DFT results

PBEsol predicts that ScZnRhO4 (scandium zinc rhodium oxide) (Imma, orthorhombic) has an electron band mass of 0.57 m₀.

r2SCAN predicts that KB2TaO6 (R-3, rhombohedral) has an electron band mass of 1.06 m₀.

rev-vdW-DF2 gives ZnTl2SiP4 (I-42m, tetragonal) an electron band mass of 0.04 m₀.

HLE17 predicts that ScBiV2O8 (scandium bismuth vanadium oxide) (I-4m2, tetragonal) has an electron band mass of 1.61 m₀.

r2SCAN gives PbSn2ZnSe4 (lead tin zinc selenide) (Cm, monoclinic) an electron band mass of 0.28 m₀.

LDA gives YGaO2S (P4mm, tetragonal) an electron band mass of 0.25 m₀.

WC gives Ca2LaNbO6 (I4/m) an electron band mass of 0.91 m₀.

r2SCAN predicts that Ga4PAs2Sb (Pmm2) (remark: doubtful) has an electron band mass of 0.06 m₀.